Simulation summary

Crystal  Space group  System  Theory  Bandgap of the input band structure (HSE06 with spin-orbit coupling, negative if the bands overlap) [eV]
Bi1 Cu1 Se1 Te1  #160  temperature: 300, bands: hse06, doping: 20  r2SCAN's bands fitted to HSE06's (with spin-orbit coupling)  0.03
Bi1 In1 Ni2 Zr2  #122  temperature: 900, bands: hse06, doping: 19  r2SCAN's bands fitted to HSE06's (with spin-orbit coupling)  0.50
Au1 Cl1 Cs2  #225  temperature: 600, bands: hse06, doping: 21  r2SCAN's bands fitted to HSE06's (with spin-orbit coupling)  3.76